crystal  symmetry  system  method  remark  result
Ge4SeS3  P-1  interstitial Mg, an ordered alloy  DD-RSH-CAM  the guest may have taken a host atom's site  distance between Mg and its nearest neighbor S in the 0 charge state 2.45 Å
reaction Ru(CH2CHCHCH2)(PhEt)* → Ru(PhEt)* + CH2CHCHCH2* on Ru(0001) precovered with 5.0 O per nm²  -  1.59 nm² cell, PhEt: ethylbenzene  rev-vdW-DF2  this method missed its lab check on clean surfaces' barriers; the barrier may be far too high, as the path may not begin at the reactant's lowest pose; DFT didn't follow the whole path  apparent activation energy relative to the gas-phase reactant -1.49 eV; transition-state destabilization relative to the clean surface, both energies referenced to the gas (positive = less stable) 1.38 eV
the aqueous cleavage of the Si-Ge bond of Si(GeH3)3-GeH3 (a cluster model of SiGe) by F⁻ with NH4⁺  -  3 further explicit waters, etchant at 1 mol/L, its parts already together, associative path  PBE0-D3(BJ)/SMD//B3LYP-D4  this method missed its lab check; ωB97M-V's barriers for Ge and SiGe are far above those from measured etch rates  Gibbs free energy barrier at 25 °C (largest rise from the reactants or any preceding minimum) 130.3 kJ/mol; common logarithm of the transition-state theory (TST) rate per bond per second with 1 molar pre-associated etchant at 25 °C -10.0
polar orthorhombic (Pca21) HfO2 with Gd on 12.5% of the cation sites and F on 6.25% of the anion sites  -  stress-free, one quasi-random Hf28Gd4O60F4 cell  DFT-r2SCAN  not checked against measurements  a-axis lattice parameter 5.284 Å; b 5.087 Å; lattice constant c 5.128 Å
cubic zinc-blende AlN with 25% of the cations substituted by Sr and 25% by Ge  -  relaxed lattice parameters and positions (zero stress), one Al24Sr12Ge12N48 SQS, no configurational averaging  HSE06 on r2SCAN+rVV10 geometries  not checked against measurements  valence band offset relative to the wurtzite phase (anion-aligned) 0.19 eV; CBM offset from the wurtzite phase with alignment at the anions -0.13 eV
bare Rh(111) surface  -  surface Rh atom (bonded to 9 Rh, and to W of the adsorbate; 0.1 Å above the adsorbate-free surface's top heavy atom) beside reacted WOCl4 (split into Cl2OW (on Rh) and 2 × Cl (on Rh)), at a coverage of 1.01/nm²  r2SCAN on r2SCAN+rVV10 geometries  other products may be lower  Bader charge on Rh in the ground state -0.26 e; final-state partial charge on Rh from Bader analysis, including the charge of the core hole -0.35 e
substrate-free ZrO2 film with a thickness of 6 cation layers, cut parallel to the (001) plane of the polar Pca21 crystal  -  polar axis along c, 1×2 supercell (53 Å²) with 2 OH⁻ adsorbed on the positive surface and 2 H⁺ on the negative, 1 Ce substituting for Zr in the positive surface's outermost cation layer  PBEsol on r2SCAN+rVV10 geometries  not checked against measurements  solution energy per cerium atom from fluorite CeO2, releasing monoclinic ZrO2 -0.137 eV per Ce
aqueous H2O attack, assisted by H3PO4, on the Si-O bond of the SiH(CH3)2-OSiH3 cluster (silylated oxide or low-k film model)  -  microsolvated by 3 extra waters, 1 mol/L etchant, associative route  LC-ωPBE-D3(BJ)/SMD//B3LYP-D4  this method missed its lab check; in ωB97M-V/SMD it lies below a neighboring minimum, so is no barrier from that side  Gibbs free energy ΔG at 25 °C of the second transition state, in which the Si–O bond breaks and H is transferred, referenced to infinitely separated reactants 90.6 kJ/mol
perovskite-phase SrTiO3 with Nd occupying 4 of the Sr sites and Al occupying 4 of the Ti sites in 8 formula units  -  1 SQS, stress = 0, SG Cc, pseudocubic a ≤ b ≤ c  DFT (LDA)  the same calculation in r2SCAN+rVV10 missed its lab check; omits the quantum motion that keeps real SrTiO3 non-polar  frequency of the a-polarised soft phonon 182 cm^-1; b-axis soft-mode frequency 151 cm^-1; frequency of the soft mode polarized along c 151 cm^-1; relative contribution of the soft mode to the lattice dielectric constant along a 0.47; soft-mode fraction of the ionic dielectric constant along b 0.17; soft-mode share of the c-axis lattice permittivity 0.17
Mo  Im-3m  Cu-N pair (Cu on Mo's site and interstitial N), 108-site supercell, 3.52 Å apart, sharing 2 host neighbours, N beside 6 Mo  DFT-r2SCAN  -  shortest N-Mo interatomic distance 1.94 Å
bare β-Si3N4 (0001) surface  -  N atom (bonded to 2 C and Hf) of intact adsorbed Hf(NEtMe)4, at a coverage of 0.67/nm²  r2SCAN on r2SCAN+rVV10 geometries  the surface is metastable, as it has a lower form; partly dissociated, with a bond stretched by over 18%  Bader charge on N in the ground state -1.26 e; final-state partial charge on N from Bader analysis, including the charge of the core hole -1.19 e; ΔN_Bader of the adsorbate (core-hole state minus ground state, overestimates charge transfer) 0.26
[Y(C2H7O7P2)(H2O)6]²⁺(aq)  -  square antiprismatic, singlet, ligand bound by 2 phosphoryl O, protonated at alcohol O and phosphoryl O ×3; ligand, in any protonation state: 1-hydroxyethane-1,1-diphosphonate  B3LYP-D4/C-PCM with 12 explicit outer waters  -  average Y–O(phosphoryl) bond length 2.295 Å; average yttrium–water bond length 2.444 Å; H-bond count with outer waters (solute as donor) 13; number of hydrogen bonds donated to the solute by outer-shell water molecules 7
beta-Ga2O3  C2/m  Se on O's site, threefold (two octahedral Ga neighbors) O site, charge +2, Se relaxed off the site, no free-carrier scattering, 1e20 defects/cm³, averaged over directions  r2SCAN + T-matrix and Boltzmann transport  this method missed its lab check on dopants that give free carriers  κ_lat at room temperature with the defects modeled as pure mass disorder 17.4 W/(m K)
amorphous In-Ga-Zn-O (In:Ga:Zn = 1:4:1)  -  Ga atom (bonded to 4 O; 3.20 Å from the defect) at interstitial H (charge -1; as a hydroxyl; nearest metals Ga at 2.3 Å, Ga at 2.4 Å, Ga at 2.6 Å, Ga at 2.7 Å and Ga at 2.8 Å)  HSE06 on r2SCAN geometries  such values missed their lab check; a learned potential made the glass; metals trap two of the electrons, and in HSE06 such forms are almost never as stable as charge +1; includes a lasting rearrangement of the glass  ⁷¹Ga quadrupole coupling C_Q (eQV_zz/h) 21.1 MHz
amorphous In-Ga-Zn-O (In:Ga:Zn = 3:2:1)  -  O atom (bonded to 2 Ga and 1 Zn; 2.64 Å from the defect) at an O vacancy holding one H (charge -1; as H on metal; the missing O was bonded to 1 In, 1 Ga and 2 Zn; nearest metals Ga at 1.8 Å, Zn at 1.8 Å, In at 2.4 Å, Zn at 2.4 Å and Ga at 2.6 Å)  DFT-r2SCAN  such values missed their lab check; a learned potential made the glass; it may ionize in a larger cell; metals trap two of the electrons, and in HSE06 such forms are almost never as stable as charge +1  ¹⁷O QCC (C_Q) 5.02 MHz; electric field gradient asymmetry parameter 0.30
amorphous MgSiO3  -  reaction Mg-O + H2 → Mg-H + H-O of one molecule with one Mg-O bond, at one 2.02 Å bond picked for a low product, with the attacked Mg bonded to 5 O, and the leaving O to 1 Si and 2 Mg at angles of 91° and 137° to the bond  PBE0-D3(BJ) on r2SCAN+rVV10 geometries  a learned potential made the glass  theoretical Γ-point band gap of the cell before the molecule is introduced 5.90 eV; theoretical reactant-state energy gap of the cell at the Gamma point (molecule alongside) 5.97 eV; theoretical Eg(Γ) at the transition state 5.31 eV; theoretical Eg(Γ) of the product cell 6.59 eV